First-principles data

According to r²SCAN ΔSCF on r²SCAN+rVV10 geometries, a surface Cu atom (bonded to 9 Cu, and to Cl of the adsorbate; level with the adsorbate-free surface's top heavy atom; one of 3 alike) beside adsorbed atomic Cl on adsorbate-free Cu (111) facet (coverage 1.14 per nm²) has a core-level Cu 2p3/2 binding energy (from the Fermi level, calibrated to one measured line) of 932.57 eV, a core-level Cu 2p3/2 binding-energy shift (relative to the substrate's own line) of -0.23 eV, an initial-state part of the Cu 2p3/2 shift (relative to the substrate's own line) of -0.33 eV and a final-state (screening) part of the Cu 2p3/2 shift (relative to the substrate's own line) of 0.10 eV.